According to DFT (PBEsol), a (101) film of HfPt2 (about 13 Å thick ({301} on the underlying tetragonal axes)) has a lattice constant a of 3.421 Å, a lattice constant b of 9.295 Å, a mean distance to the nearest neighbour of 2.722 Å and a height between the outermost atoms of 11.44 Å.
According to r2SCAN meta-GGA, a bismuth atom occupying a silicon lattice site (Bi_Si) in CuInSiO₄ (space group Imma) (1 in every 6 substituted) has a lattice constant a of 5.895 Å, a lattice constant b of 6.892 Å, a lattice constant c of 7.926 Å, a mean distance from the doped site to its 4 nearest neighbours of 2.272 Å and a change in volume per atom of 4.376 %.
At the DFT (PBEsol) level, Re substituting for Si in HfSiO4 (space group I41/amd) (25% Re) shows a lattice constant a of 6.600 Å, a lattice constant c of 6.207 Å, a mean distance from the doped site to its 4 nearest neighbours of 1.867 Å and a change in volume per atom of 4.601 %.
At the DFT (PBEsol) level, an erbium atom occupying a zirconium lattice site (Er_Zr) (4-fold site) in Zr₃GeO₈ (space group I-42m) (1 in every 12 substituted) shows a lattice constant a of 5.015 Å, a lattice constant c of 10.43 Å, a mean distance from the doped site to its 4 nearest neighbours of 2.137 Å and a change in volume per atom of 0.615 %.
According to r2SCAN meta-GGA, FePt (space group Pmma) has a lattice constant a of 4.331 Å, a lattice constant b of 2.730 Å and a lattice constant c of 4.690 Å.
According to r2SCAN meta-GGA, a selenium atom occupying a sulfur lattice site (Se_S) in Ti₃AgS₆ (space group P-31c) (1 in every 24 substituted) has a lattice constant a of 5.962 Å, a lattice constant c of 12.80 Å, a mean distance from the doped site to its 4 nearest neighbours of 2.627 Å and a change in volume per atom of 0.539 %.
According to r2SCAN meta-GGA, an iodine atom occupying a tellurium lattice site (I_Te) (site 1 of 3) in Ca₆SeTe₅ (space group C2/m) (1 in every 20 substituted) has a lattice constant a of 7.726 Å, a lattice constant b of 13.36 Å, a lattice constant c of 7.725 Å, a mean distance from the doped site to its 6 nearest neighbours of 3.316 Å and a change in volume per atom of -0.166 %.
At the r2SCAN meta-GGA level, ordered Sr₀.₂₅Ca₀.₇₅O (space group Pm-3m) shows a lattice constant a of 4.901 Å.